crystal	system	functional	length of the new Sn-Si bond in the product [Å]	length of the new Cl-Si bond in the product [Å]
H-terminated Si(001)-(2×1) except at the reaction site	reaction SnCl4(g) → SnCl3* + Cl* (dissociative adsorption) at the two atoms of one dimer (bare Si and bare Si), slab model with a 2.36 nm² lateral cell	r2SCAN+rVV10	2.58	2.07